Computed values

With HSE, we obtain for CsCuMgS<sub>2</sub> (#119) a calculated minimum direct band gap of 3.08 eV, a crystal density of 3.94 g cm⁻³ and an energy above the convex hull of competing phases of 7 meV per atom.
With r2SCAN+rVV10, we obtain for Y<sub>2</sub>Zn<sub>3</sub> (#63) (remark: the magnetic order is undecided) a magnetic moment per atom of 0.09 μB/atom.
Calculations on NaHoHf<sub>2</sub>O<sub>6</sub> (#44) with HSE (remark: 4f levels left out) yield a calculated E<sub>g</sub> of 6.07 eV.
With r²SCAN, we obtain for Fe<sub>2</sub>Co<sub>5</sub> (#12) a crystal elongation from the Wulff construction of 1.01, an equilibrium crystal shape (ECS) flatness of 1.025, an area-weighted mean surface energy from the Wulff construction of 2.63 J/m^2, an energy of formation of a 5 nm nanocrystal of 0.119 eV per atom and an ECS sphericity of 0.94.
With r²SCAN, we obtain for the (11-20) Ni<sub>2</sub>Al surface (#164) (NM calculation) a work function Φ of 4.91 eV.
Calculations on the (331) surface of Cu (Fm-3m) with r²SCAN yield a surface energy of 1.80 J/m^2. When Cu (Fm-3m) is measured, the mean surface energy is 1.78 J/m².
Calculations on La<sub>2</sub>TiN<sub>3</sub> (#15) with r²SCAN yield a B<sub>0</sub> of 126 GPa.
Calculations on Cu2P7 (C2/m) with r²SCAN yield a crystal density of 3.57 g cm⁻³, an energy above the convex hull of competing phases of -23 meV per atom and an atomization energy per atom of 3.65 eV per atom.
With r²SCAN, we obtain for Eu<sub>3</sub>H (#193) a maximum on-site magnetic moment of 6.84 μ_B, a μ<sub>0M</sub> of 0.00 T, a magnitude of the spin polarization at the Fermi level of 0.00 % and a magnetic energy difference ΔE = E<sub>other</sub> − E<sub>FM</sub> (lowest-energy other order) of -8 meV per magnetic atom.
Calculations on Ag<sub>2</sub>Ga<sub>2</sub>Te<sub>3</sub>Se (#5) with an optimally tuned hybrid (PBE-based) yield a short-range HFX fraction α<sub>SR</sub> (tuned) of 30.1 % and a position variance ⟨r²⟩ − ⟨r⟩² of the tuning Wannier function of 3.19 Å².
Calculations on HeTi<sub>6</sub>Si<sub>12</sub> (#21) (NM calculation) with r²SCAN yield a volume of 13.8 Å^3/atom.
With the study of doping limits (r2SCAN+rVV10, against HSE06's band edges), we obtain for AlGeSe (#166) a p-type Fermi-level pinning energy above the valence-band maximum of -0.91 eV.
Calculations on the (110) B2 PdBe surface (#221) with r²SCAN yield a work function Φ of 5.07 eV.
With r²SCAN, we obtain for the (01-18) CuTi<sub>2</sub>S<sub>4</sub> surface (#166) a surface energy of 0.63 J/m^2.
With r²SCAN, we obtain for the (10-10) Cu<sub>2</sub>Al<sub>3</sub> surface (#164) a work function Φ of 4.51 eV.
With r²SCAN, we obtain for Li<sub>3</sub>Cd<sub>3</sub>Sn (#176) a B<sub>0</sub> of 40 GPa.
Calculations on GaSiSe (#166) with GGA-PBEsol yield a crystal density of 4.20 g cm⁻³ and an energy above the convex hull of competing phases of 6 meV per atom.
Calculations on the neutral C vacancy (V<sub>C</sub>) in ScTaC<sub>2</sub> (#166) with r²SCAN yield a change in total supercell magnetisation on introducing a vacancy of 0.00 μ_B.
Calculations on GaAl<sub>7</sub>C<sub>32</sub>N<sub>16</sub>H<sub>32</sub>Br<sub>24</sub> (#5) with r2SCAN+D4 yield a formation energy from the elements of -0.38 eV per atom.
With r²SCAN, we obtain for NaScGe2O6 pyroxene a calculated E<sub>g</sub> of 4.50 eV.
Calculations on ordered W<sub>0.8</sub>Mo<sub>0.2</sub> (#166) with r²SCAN yield a shear modulus G of 156 GPa and a Young's modulus of 401 GPa.
Calculations on Na<sub>2</sub>PtS<sub>2</sub> (#36) with optB86b-vdW yield a calculated E<sub>g</sub> of 1.12 eV.
Calculations on Cs<sub>4</sub>Ca<sub>3</sub>H<sub>10</sub> (#139) with the study of doping limits (r2SCAN, against HSE06's band edges) yield an E<sub>C</sub> − E<sub>F</sub> at the n-type doping limit of -0.26 eV and a p-type Fermi-level pinning energy above the valence-band maximum of 2.36 eV.
With r2SCAN+rVV10, we obtain for NaPtCu (Imma) a B<sub>0</sub> of 107 GPa.